DFT results

Task: estimate the r2SCAN result for diffusion of the pair of substitutional Ta and a vacancy on Ni sites along the Σ5 (310)[001] symmetric tilt grain boundary in CsCl-type NiAl (remark: not checked against measurements).
Answer: defect segregation energy with respect to bulk NiAl (negative = bound) -2.30 eV